Calculated properties

compound  symmetry  functional  result
As2CuRhSr  No. 119  r2SCAN  Cu–As nearest-neighbor distance 2.45 Å; Rh–As nearest-neighbor distance 2.45 Å; Sr–As nearest-neighbor distance 3.32 Å
CoCuMn4S8  No. 216  r2SCAN  electric field gradient (EFG) Vzz at copper nuclei 0.00 ×10²¹ V/m²; electric field gradient (EFG) Vzz at cobalt nuclei 0.00 ×10²¹ V/m²; electric field gradient (EFG) Vzz at manganese nuclei -0.14 ×10²¹ V/m²; Mn quadrupolar asymmetry parameter ηQ 0.00; unsigned quadrupole coupling constant (QCC) of Mn 1.09 MHz; highest ν_NQR(Mn) 0.328 MHz
monoclinic Ba2CuO7Si2  -  r2SCAN+U  magnetic moment 0.00 μ_B/atom
CuPd2PtO6  Cmmm  r2SCAN+U  reflectance at 450 nm 46 %; reflectance at 550 nm 43 %; reflectance at 633 nm 38 %; reflectance at 650 nm 37 %
C5H5CdIN6O  P21/c  r2SCAN+rVV10  enthalpy of formation -0.12 eV per atom
Ag2O8Pd3  No. 12  r2SCAN  enthalpy of formation -0.34 eV per atom
B2Pd13  No. 2  r2SCAN  partial DOS of Pd 4d states at EF per eV and Pd atom 0.75; partial DOS of B 2p states at EF per eV and B atom 0.074
Al3O3(PO4)  R3m  r2SCAN  mh* (ab plane) 3.5 m₀; effective mass of holes in the c direction 2.3 m₀